Simulation summary

Calculations on TaNbS2Cl6 (P-1) with r2SCAN+rVV10 yield a theoretical density of 3.62 g/cm³, an energy relative to the most stable decomposition products of 44 meV atom⁻¹ and an atomisation energy per atom of 4.37 eV atom⁻¹.

Calculations on diiron trioxide (C2/m, no. 12) with r²SCAN yield a theoretical density of 4.86 g/cm³, an energy relative to the most stable decomposition products of 184 meV atom⁻¹ and an atomisation energy per atom of 5.07 eV atom⁻¹. Experimentally, Fe2O3 (R-3c) has a cohesive energy of 4.98 eV per atom. Experimentally, Fe2O3 (α, R-3c) has a density of 5.24 g/cm³ (mineral).

Calculations on TiTeI (P2_1/m, no. 11) with r2SCAN+rVV10 yield a theoretical density of 5.58 g/cm³, an energy relative to the most stable decomposition products of 1 meV atom⁻¹, an atomisation energy per atom of 3.86 eV atom⁻¹ and an electronic density of states at the Fermi level N(E_F) of 0.21 per eV per atom.

With PBE, we obtain for Pt5P2 (C2/c, no. 15) a theoretical density of 14.34 g/cm³, an energy relative to the most stable decomposition products of 84 meV atom⁻¹, an atomisation energy per atom of 5.27 eV atom⁻¹ and an electronic density of states at the Fermi level N(E_F) of 0.40 per eV per atom.

Calculations on MnIrO3 (R-3, no. 148) with r2SCAN+U yield a theoretical density of 8.86 g/cm³, an energy relative to the most stable decomposition products of 140 meV atom⁻¹ and an electronic density of states at the Fermi level N(E_F) of 0.44 per eV per atom.

With r²SCAN, we obtain for FeS (Pnma) a theoretical density of 3.79 g/cm³, an atomisation energy per atom of 4.31 eV atom⁻¹ and an electronic density of states at the Fermi level N(E_F) of 0.511 per eV per atom. In experiments on FeS (hexagonal), the density is 4.84 g/cm³. In experiments on FeS (phase not stated), the cohesive energy is 792 kJ/mol (heats of formation).

Calculations on ZrNbTe (P4/nmm) with r2SCAN+rVV10 yield a theoretical density of 7.39 g/cm³, an atomisation energy per atom of 5.68 eV atom⁻¹ and an electronic density of states at the Fermi level N(E_F) of 0.863 per eV per atom.

Calculations on V2WRu (Fm-3m) with r²SCAN yield a theoretical density of 11.60 g/cm³, an atomisation energy per atom of 6.14 eV atom⁻¹ and an electronic density of states at the Fermi level N(E_F) of 0.34 per eV per atom.